First-principles data

Task: estimate the r²SCAN result for a Zn atom (bonded to 4 O; 2.98 Å from the defect) at interstitial H (charge +1; as a hydroxyl; nearest metals Ga at 2.4 Å, Zn at 2.5 Å, Zn at 2.7 Å, Zn at 2.8 Å and Ga at 3.0 Å) in amorphous InGaZnO4 (remark: such values missed their lab check; a learned potential made the glass).
Answer: C_Q(⁶⁷Zn) -14.4 MHz and EFG asymmetry parameter η 0.66